tetragonal intermetallic Fe₂PtAl₃ (P4/mmm, no. 123)
functional: vdW-DF2
remark: doubtful: it includes the strain energy of another functional's geometry
formation energy per atom: -0.45 eV per atom

orthorhombic W₂VMoS₈ (tungsten vanadium molybdenum sulfide) (Imm2, no. 44)
functional: r²SCAN
DOS near EF (about ±0.4 eV): 0.281 states/eV per atom

Gd6CoPt7 (R-3)
functional: PBE+U
magnetic moment: 3.00 μB per atom

rhombohedral ordered Zr₆Al₀.₅Ga₀.₅O (R-3, no. 148), (0001)-plane biaxial strain: +1.5%, cell clamped out of plane
functional: PBEsol
computed band gap Eg: 0.00 eV

monoclinic C₃H₆CrN₂O₆ (P2₁/m, no. 11), (001) biaxial strain, ε = -0.75%
functional: PBEsol0
computed Eg (direct): 3.634 eV

orthorhombic intermetallic LuNiAl₂ (Cmcm, no. 63)
functional: AM05
DOS near EF (about ±0.2 eV): 0.436 states/eV per atom

ZrNbCAs (P-3m1), P-3m1 order with 10% unlike pairs
functional: r²SCAN
lattice parameter a: 3.396 angstrom
cell parameter along the c axis: 12.28 angstrom
ρ: 7.340 g/cm^3
⟨dNN⟩: 2.387 angstrom

Mn2Fe5In (I4/mmm)
functional: PBEsol+DMFT
largest lasting magnetic moment of any d shell in the paramagnetic regime: 2.383 Bohr magnetons
maximum instantaneous local moment of a d shell: 2.640 Bohr magnetons

KRuO3 (R-3)
functional: PBEsol
formation energy per atom: -1.30 eV per atom

C4H8N2S4 (C2/m)
functional: r²SCAN
mh* (harmonic average over directions): 1.005 m_e

trigonal Hf₃SnSe₇Te (P3m1, no. 156), (0001)-plane biaxial strain: +2.4%, cell clamped out of plane
functional: LDA
remark: doubtful: the average over energy may be far from the value at the Fermi level itself, and can even change the other way
DOS near EF (about ±0.4 eV): 0.157 states/eV per atom

ilmenite-type ZnSnO₃, sheared by +2.25% between the [11-20] and [0001] axes
functional: r²SCAN
⟨dNN⟩: 2.031 angstrom
distance from oxygen to the closest atom in its first coordination shell: 2.021 angstrom
maximum distance from O to its first-shell neighbors: 2.335 angstrom

trigonal intermetallic Rh₂Ga₂Sn (P-3m1, no. 164)
functional: PBEsol
remark: without LO-TO splitting
highest phonon wavenumber at q = 0 (without LO–TO splitting): 238 cm^-1

InGaAsSb (Pmmn)
functional: PBEsol
computed band gap Eg: 0.00 eV

hexagonal VWSe₂Te₂ (P-6m2, no. 187)
functional: PBEsol
DOS near EF (about ±0.2 eV): 0.296 states/eV per atom
spin polarization P close to the Fermi level: -26.90 %
maximum atom-resolved spin moment: 1.131 Bohr magnetons

rhombohedral InGa₃N₃As (R3m, no. 160)
functional: r²SCAN
formation energy per atom: -0.36 eV per atom